{"formula": "gas-phase dissociative electron attachment e⁻ + ZnH(OtBu) → Zn(OtBu) + H⁻", "xc": "r2SCAN-D4//ωB97X-D3(BJ)", "remark": "not checked against measurements", "E_th (thermochemical, 0 K) [eV]": 2.68}
{"formula": "polar dissociation of an isolated FCO molecule to CF⁺ and O⁻ by electron impact", "xc": "r2SCAN-D4//ωB97X-D3(BJ)", "remark": "not checked against measurements", "E_th (thermochemical, 0 K) [eV]": 15.07}
{"formula": "gas-phase dissociative electron attachment e⁻ + AsCl2(OEt) → AsCl2⁻ + OEt", "xc": "CCSD(T)//ωB97X-D3(BJ)", "remark": "not checked against measurements; a ground state's spin is unsure; a structure keeps a stray imaginary mode", "E_th (thermochemical, 0 K) [eV]": 1.50}
{"formula": "H-loss channel forming CoO⁻ in DEA to gaseous Co(O)H", "xc": "B2GP-PLYP-D3(BJ)//ωB97X-D3(BJ)", "remark": "not checked against measurements; a ground state's spin is unsure", "E_th (thermochemical, 0 K) [eV]": 1.17}
{"formula": "gas-phase dissociative electron attachment e⁻ + Y(MeCp)2 → Y(MeCp)⁻ + MeCp", "xc": "r2SCAN-D4//ωB97X-D3(BJ)", "remark": "not checked against measurements", "E_th (thermochemical, 0 K) [eV]": 3.44}
{"formula": "F⁻ production by DEA to gas-phase SnF4(NH3) with SnF3(NH3) as the neutral fragment", "xc": "PBE0-D3(BJ)//ωB97X-D3(BJ)", "remark": "not checked against measurements", "E_th (thermochemical, 0 K) [eV]": 1.39}
{"formula": "gas-phase ion-pair formation e⁻ + ZrCl2(NMe2)2 → ZrCl(NMe2)2⁺ + Cl⁻ + e⁻", "xc": "ωB97M-V//ωB97X-D3(BJ)", "remark": "not checked against measurements", "E_th (thermochemical, 0 K) [eV]": 7.59}
{"formula": "the gas-phase dissociative ionization e⁻ + AlH(OMe) → AlH + OCH3⁺ (rearranged) + 2 e⁻", "xc": "ωB97M-V//ωB97X-D3(BJ)", "remark": "not checked against measurements", "E_th (thermochemical, 0 K) [eV]": 10.41}
{"formula": "the gas-phase dissociative electron attachment e⁻ + XeF4 → XeF3⁻ + F", "xc": "r2SCAN-D4//ωB97X-D3(BJ)", "remark": "not checked against measurements", "E_th (thermochemical, 0 K) [eV]": -1.58}
{"formula": "F-loss channel forming CFClCF⁻ in DEA to gaseous C2F3Cl", "case": "parent molecule: chlorotrifluoroethylene", "xc": "PBE0-D3(BJ)//ωB97X-D3(BJ)", "remark": "not checked against measurements", "E_th (thermochemical, 0 K) [eV]": 3.03}
{"formula": "polar dissociation of an isolated Mg(SiH3)Cl molecule to Mg(SiH3)⁺ and Cl⁻ by electron impact", "xc": "B2GP-PLYP-D3(BJ)//ωB97X-D3(BJ)", "remark": "not checked against measurements", "E_th (thermochemical, 0 K) [eV]": 7.70}
{"formula": "gas-phase dissociative ionization e⁻ + MoCpCl(CO)2 → MoCp(CO)2⁺ + Cl + 2 e⁻", "xc": "B2GP-PLYP-D3(BJ)//ωB97X-D3(BJ)", "remark": "not checked against measurements; a ground state's spin is unsure", "E_th (thermochemical, 0 K) [eV]": 11.03}
{"formula": "gas-phase dissociative electron attachment e⁻ + InH2(NEtMe) → InH(NEtMe)⁻ + H", "xc": "PBE0-D3(BJ)//ωB97X-D3(BJ)", "remark": "not checked against measurements", "E_th (thermochemical, 0 K) [eV]": 1.32}
{"formula": "gas-phase ion-pair formation e⁻ + ZrCl3(NEtMe) → ZrCl3⁻ + NEtMe⁺ (rearranged) + e⁻", "xc": "B2GP-PLYP-D3(BJ)//ωB97X-D3(BJ)", "remark": "not checked against measurements; a ground state's spin is unsure; spin-contaminated", "E_th (thermochemical, 0 K) [eV]": 7.90}
{"formula": "gas-phase dissociative ionization e⁻ + HfCp(OMe)3 → Hf(OMe)3⁺ + Cp + 2 e⁻", "xc": "ωB97M-V//ωB97X-D3(BJ)", "remark": "not checked against measurements", "E_th (thermochemical, 0 K) [eV]": 10.16}
{"formula": "polar dissociation of an isolated C2F5CN molecule to CF2CN⁻ and CF3⁺ by electron impact", "case": "parent molecule: pentafluoropropionitrile", "xc": "r2SCAN-D4//ωB97X-D3(BJ)", "remark": "not checked against measurements", "E_th (thermochemical, 0 K) [eV]": 10.66}
{"formula": "the gas-phase dissociative electron attachment e⁻ + In(EtCp)Me2 → In(EtCp)Me⁻ (rearranged) + CH3", "xc": "r2SCAN-D4//ωB97X-D3(BJ)", "remark": "not checked against measurements", "E_th (thermochemical, 0 K) [eV]": 0.56}
{"formula": "the gas-phase dissociative ionization e⁻ + W(O)H → WH⁺ + O + 2 e⁻", "xc": "ωB97M-V//ωB97X-D3(BJ)", "remark": "not checked against measurements", "E_th (thermochemical, 0 K) [eV]": 15.02}
{"formula": "gas-phase EI fragmentation ZrClBr + e⁻ → [ZrBr]⁺ + Cl + 2e⁻", "xc": "PBE0-D3(BJ)//ωB97X-D3(BJ)", "remark": "not checked against measurements", "E_th (thermochemical, 0 K) [eV]": 11.83}
{"formula": "the gas-phase ion-pair formation e⁻ + Zr(OMe)4(OH2) → Zr(OMe)3(OH2)⁺ + OCH3⁻ + e⁻", "xc": "ωB97M-V//ωB97X-D3(BJ)", "remark": "not checked against measurements", "E_th (thermochemical, 0 K) [eV]": 7.90}
{"formula": "the gas-phase dissociative electron attachment e⁻ + GeMe(OH)2 → GeMe(OH) + OH⁻", "xc": "B2GP-PLYP-D3(BJ)//ωB97X-D3(BJ)", "remark": "not checked against measurements", "E_th (thermochemical, 0 K) [eV]": 1.02}
{"formula": "S⁻ production by DEA to gas-phase SnS2 with SnS as the neutral fragment", "xc": "B2GP-PLYP-D3(BJ)//ωB97X-D3(BJ)", "remark": "not checked against measurements", "E_th (thermochemical, 0 K) [eV]": 0.29}
{"formula": "the gas-phase ion-pair formation e⁻ + Rh(thd)(CO)2 → Rh(CO)2⁻ + thd⁺ (rearranged) + e⁻", "case": "thd: 2,2,6,6-tetramethyl-3,5-heptanedionato", "xc": "PBE0-D3(BJ)//ωB97X-D3(BJ)", "remark": "not checked against measurements", "E_th (thermochemical, 0 K) [eV]": 8.25}
{"formula": "the gas-phase ion-pair formation e⁻ + SiFClBrI → SiFBrI⁺ + Cl⁻ + e⁻", "xc": "ωB97M-V//ωB97X-D3(BJ)", "remark": "not checked against measurements", "E_th (thermochemical, 0 K) [eV]": 8.75}